{"compound": "amorphous Ga2O3", "system": "metal atom (of those within 4 Å) whose 1s level changes most at an O vacancy (charge +2)", "method": "r2SCAN ΔSCF", "remark": "not checked against measurements; a learned potential made the glass; some sites aren't minima in HSE06; some sites include a lasting rearrangement of the glass", "dispersion (1 s.d.) of gallium 2p core-level shifts among the 39 such sites occupied by gallium [eV]": 0.39}